Simulation summary

We ran r²SCAN on Hf2Ta2O9 [Ima2] and found that its volume is 10.4 Å3/atom.

We ran r2SCAN+U, scaled to measurement on corundum-type Mg4Ta2O9 [P-3c1] and found that its photoluminescence (PL) emission energy of divalent manganese from r2SCAN with a Hubbard U correction is 1.68 eV.

When CdIn2SnN4 [Pmc21] is calculated with r²SCAN, the calculated energy gap is 0.00 eV.

We ran r2SCAN+rVV10 on Sc4N3Br [P6_3/mmc] and found that its volume is 13.5 Å3/atom.

We ran r²SCAN on HgCd6Te7 [R3] and found that its r2SCAN electronic dielectric constant is 8.13.

We ran r²SCAN on Cu3Se2 [Imma] and found that its D_calc is 6.57 g/cm^3, its E_compound − E_competing phases is -26 meV/atom, its atomisation energy per atom is 3.54 eV/atom and its DOS(E_F) is 0.85 per eV per atom. Experiment gives Cu3Se2 (umangite, tetragonal, P-421m) a density of 6.604 g/cm³ (298 K, natural mineral).

We ran r²SCAN on Ru4B3 [P63mc] and found that its volume is 10.6 Å3/atom.

We ran r2SCAN+rVV10 on the TlIn3O3(OH)5F (010) surface [Pmn2_1] and found that its EA (semi-local DFT) is 5.18 eV and its IE (semilocal DFT) is 6.74 eV.

We ran r2SCAN+rVV10 on Cs3K8SbTe4 [I4/m] and found that its volume is 45.7 Å3/atom.

When Rb4Nb4SbO6(B2O5)3(BO3) [P1] (gap: HSE06) is calculated with the Bethe-Salpeter equation (on r2SCAN's bands), the BSE binding energy of the lowest singlet exciton is 1.172 eV, the energy of the first non-dark singlet exciton relative to the lowest singlet is 0.000 meV and the ΔE_ST is 310.1 meV.

We ran derived from HSE06, and from the study of self-trapping (r2SCAN+rVV10, with the carrier's self-interaction removed), with any spin-orbit correction on SbC2N2F5 [Cmcm] and found that its calculated energy gap, corrected for any spin-orbit coupling, minus the depth of the self-trapped hole (STH) state measured from the VBM is 3.05 eV.

When CuHg2AlSe4 [I-4] is calculated with HSE06+D3, the volume is 24.2 Å3/atom.